First-principles data

Formula	System	Theory	Remark	Optical permittivity perpendicular to c	Optical permittivity along c
wurtzite AlN with Sc on 8.33% of the cation sites	(0001) film at +1% biaxial strain, one quasi-random Al44Sc4N48 cell	r²SCAN	the same calculation in r2SCAN+rVV10 missed its lab check	4.40	4.59